DFT results

| crystal | symmetry | case | theory | remark | ΔE_sub [eV] |
|---|---|---|---|---|---|
| Na2ScSbSe4 | P2/m, monoclinic | Sn at the Sb position, substitution level 1/4 | PET-OMat-S (machine-learned potential) | - | -0.2 |
| TiAl2 | Cmmm | V substituting for Ti, 1 in 12 | DFT (r2SCAN) | - | 0.7 |
| K2PtTe2 | C2/m | Sb substituting for Te, 1 in 14 | DFT (PBEsol) | - | 1.2 |
| Sr2Rh3Sn | R-3m, rhombohedral | Ca at the Sr position, substitution level 1/8 | rev-vdW-DF2 | doubtful: it includes the strain energy of another functional's geometry | -0.3 |
| In5Se6 | C2/m | Cd substituting for In (site 2 of 3), 1 in 15 | r2SCAN+D3(BJ)-ATM | - | -0.2 |
| In5AlNP5 | P1, triclinic | O at the N position, substitution level 1/4 | MACE-MPA-0 (machine-learned potential) | - | -2.7 |
| pavonite (AgBi3S5) | - | Sb at the Bi position (site 1 of 3), substitution level 1/18 | MS1 | doubtful: it includes the strain energy of another functional's geometry | 0.3 |
| Ta3MoAs4P4 | Cm, monoclinic | Nb at the Ta position (next to 5 As, 3 P and 3 Ta), substitution level 1/9 | r2SCAN+SOC | doubtful: it includes the strain energy of another functional's geometry | -0.2 |
| NbW3CN3 | Cm | Bi substituting for W (next to 1 C and 5 N), 1 in 9 | r2SCAN+SOC | doubtful: it includes the strain energy of another functional's geometry | 5.4 |
| UNi4Zn | F-43m, cubic | Li at the Zn position, substitution level 1/4 | hybrid DFT (HSE06) | - | 0.6 |
| Y3Ru3Zn8 | C2/m, monoclinic | Au at the Ru position (8-fold site), substitution level 1/6 | hybrid DFT (HSE06) | - | 0.0 |
| Sn3Ge3Si2 | Pm, monoclinic | Al at the Sn position (next to 3 Ge and 1 Sn), substitution level 1/12 | DFT (PBEsol) | - | 0.1 |
| Ba2Sr3InGa5 | P-6m2, hexagonal | Sc at the Sr position (14-fold site), substitution level 1/12 | hybrid DFT (HSE06) | - | 0.6 |
| NaCl-type BaO | - | Cs at the Ba position, substitution level 1/27 | PET-OMat-S (machine-learned potential) | - | 2.9 |
| CoSn2 | I4/mcm, tetragonal | Fe at the Co position, substitution level 1/8 | DFT (PBEsol) | - | 0.3 |
| In2Ga4As5Sb | Pm, monoclinic | Sn at the Ga position (site 1 of 4), substitution level 1/8 | r2SCAN+rVV10 | doubtful: it includes the strain energy of another functional's geometry | 1.0 |
| H6AlO4I | C2/c | Te substituting for I, 1 in 4 | hybrid DFT (HSE06) | - | 2.4 |
| cubic BAs | F-43m, cubic | P at the B position, substitution level 1/27 | DFT (r2SCAN) | doubtful | 3.6 |
| Cd4ZnSe2Te3 | C2, monoclinic | As at the Te position (site 3 of 3), substitution level 1/9 | r2SCAN+D3(BJ) | doubtful: it includes the strain energy of another functional's geometry | 1.5 |
| CaMg6Cu6 | C2/m | Mn substituting for Cu (site 2 of 2), 1 in 12 | DFT (PBEsol) | - | 0.9 |
| Zr2Ni2P3 | P-1, triclinic | Au at the Ni position (site 1 of 2), substitution level 1/8 | WC | doubtful: it includes the strain energy of another functional's geometry | 1.9 |
| CdZn4O5 | I-4, tetragonal | P at the O position (next to 1 Cd and 3 Zn), substitution level 1/15 | r2SCAN+D4 | doubtful: it includes the strain energy of another functional's geometry | 4.6 |
| YAg5 | F-43m, cubic | Pt at the Ag position (6-fold site), substitution level 1/20 | MS1 | doubtful: it includes the strain energy of another functional's geometry | -0.8 |
| Cu | Fm-3m | Bi substituting for Cu, 1 in 27 | DFT (PBEsol) | doubtful | 1.8 |